* BaN3Cl (space group P2_1/m), neutral N vacancy (VN) (2-fold site), 30-atom cell: DFT-HSE06 calculated widest band gap in the vicinity of the Fermi level 3.737 eV, calculated occupied-unoccupied gap 1.686 eV, total magnetization of the cell 1 Bohr magnetons
* Mg5Rh6Bi (space group C2/m), neutral Mg vacancy (VMg) (site 1 of 3), 36-atom cell: r2SCAN+D3(BJ) DOS within ~0.4 eV of EF 0.419 states/eV per atom
* Zr3Rh2NiGa3 (10-10) (space group P-62m), 12.3 Å film: BEEF-vdW DOS within ~0.2 eV of EF 0.679 states/eV per atom
* TaNb3N4 (space group Pmm2), vanadium atom occupying a Nb lattice site (site 2 of 3), 16.7% V: DFT-PBEsol DOS within ~0.4 eV of EF 0.238 states/eV per atom
* RhCo3Sb12 (space group R-3), neutral antisite Rh on the Co sublattice (RhCo), 32-atom cell: B3PW91 calculated widest band gap in the vicinity of the Fermi level 0.677 eV, calculated occupied-unoccupied gap 0.677 eV
* Cs4CdZnPb2 (space group C2/m), Hg atom occupying a Zn lattice site (HgZn), 1 in 4: DFT-PBEsol ΔE_sub -0.5 eV
* Sc3Zr (11-20) (space group P-6m2), 9.8 Å film: DFT-r2SCAN work function Φ 3.2 eV
* Au4Si (space group I-42m): DFT-r2SCAN ΔEf 0.0 eV per atom
* Zr3Ga5 (110) (space group Cmcm), 11.0 Å film: r2SCAN+SOC DOS within ~0.2 eV of EF 0.560 states/eV per atom
* LiCrBr4 (space group P2/m): vdW-DF-C09 frequency of the lowest Γ-point optical mode (negative values denote imaginary frequencies) 91.85 cm⁻¹
* MgGe2I6 (space group P-1), neutral interstitial Mg (Mg(i)), 36-atom cell, from the pure elements: LAK (remark: doubtful: it includes the strain energy of another functional's geometry) formation energy E_f 0.4 eV
* Ba2CuN2 (space group I4/mmm): SevenNet-l3i5 (machine-learned potential) ΔEf -0.4 eV per atom
* Y3AgAl3Ge2 (space group P-62m): BEEF-vdW (remark: doubtful: it includes the strain energy of another functional's geometry) ΔEf -0.6 eV per atom
* ZrTe (space group P-6m2), Sr substituting for Zr, 1 in 18: DFT-PBEsol DOS within ~0.4 eV of EF 0.434 states/eV per atom
* PdNi5 (10-10) (space group P-3m1), 8.8 Å film: DFT-HSE06 (remark: doubtful: the cells may be in different spin or electronic states, so their differences needn't come from the stated change) magnetic moment per atom 0.8 μB per atom
* MgFe4Rh5 (space group P4/mmm), (110) surface, 4.2 Å film: DFT-r2SCAN surface energy per unit area 2.0 J m-2